## tetragonal (P42/nmc) ZrO2 with In on 12.5% of the cation sites and Nb on 12.5% of the cation sites, stress-free, one quasi-random Zr24In4Nb4O64 cell
DFT-PBEsol results
remark: the same calculation in r2SCAN+rVV10 missed its lab check
E − E_Pca2_1: 20.5 meV per formula unit

## cubic (zinc blende) Al0.75Sc0.25N with 12.5 cation% substitutional Be and compensating N vacancies (4.17% of N sites), stress-free, one quasi-random Al30Sc12Be6N46 cell
r2SCAN+rVV10 results
effective coordination number of N: 3.6
mean bond distance of N to its bonded neighbours: 1.891 Å